Computed values

Ca2TiRh3 (R-3m), (11-20)-plane biaxial strain: +2.4%
functional: r2SCAN
lattice parameter along the a axis: 5.775 Å
c-axis lattice parameter: 11.96 Å
crystallographic density Dx: 6.438 g cm⁻³
mean distance to the closest neighbouring atom: 2.712 Å
minimum distance from Rh to its nearest neighbors: 2.576 Å
longest Rh–neighbour distance in the first coordination sphere: 3.265 Å

Be8CoIrAl2 (P-4m2), +1% uniaxial deformation along [100]
functional: HSE06
remark: doubtful: the k-points may have missed a band edge, or a crossing of bands
calculated minimum direct band gap: 0.925 eV

MnFe2Co3 (C2/m)
functional: MACE-MPA-0 (machine-learned potential)
E_f: 0.03 eV/atom

LiRuC2O6 (R-3)
functional: PET-OMat-S (machine-learned potential)
compression modulus: 78 GPa

V10CuAu (C2/m), +1.5% shear, axes [010] and [100]
functional: PBEsol
calculated bandgap: 0.00 eV

HfSn2Se6, sheet
functional: PBEsol
electron affinity χ: 5.57 eV

CrMnPt4Al2 (P4mm)
functional: PBEsol
lattice parameter along the a axis: 3.981 Å
c-axis lattice parameter: 7.168 Å
crystallographic density Dx: 13.76 g cm⁻³
mean distance to the closest neighbouring atom: 2.667 Å

α-antimony telluride, +2.25% shear, axes [1-100] and [0001]
functional: HSE06+D3
mean distance to the closest neighbouring atom: 3.011 Å
minimum distance from Te to its nearest neighbors: 2.978 Å
longest Te–neighbour distance in the first coordination sphere: 3.152 Å

Nb3WFe2 (P4/mmm), spin polarization neglected
functional: vdW-DF-cx
remark: doubtful: it includes the strain energy of another functional's geometry
ΔE relative to the FM-initialized calculation: 24.61 meV per Fe atom

CsRbOsO4 (I-4)
functional: PBEsol
E_f: -1.37 eV/atom

La3Cu2Sn4 (C2/m), (100) plane strained biaxially by +2%, remaining dimensions unchanged
functional: HISS
calculated bandgap: 0.00 eV

CoNi4 (I4/m)
functional: LDA
element-resolved orbital moment for the most magnetic element: 0.065 Bohr magnetons
Poisson's ratio (Voigt–Reuss–Hill average): 0.292
longitudinal sound speed in the polycrystalline material: 6.606 km s⁻¹
transverse sound velocity vt of the polycrystalline aggregate: 3.577 km s⁻¹
elastic-constant Debye temperature TD: 551.1 K

V3W4 (R-3)
functional: r2SCAN
density of states N(E) averaged over approximately EF ± 0.4 eV: 0.757 states/eV per atom

UPt4Au (F-43m)
functional: r2SCAN
magnetization M: 0.28 Bohr magnetons per atom

BaSr2Bi2O6 (I4/mmm)
functional: HSE06
average volume per atom: 18.3 Å3/atom

yttrium hexaboride (YB6) (Pm-3m), (110)-plane biaxial strain: -1%
functional: r2SCAN
average volume per atom: 9.7 Å3/atom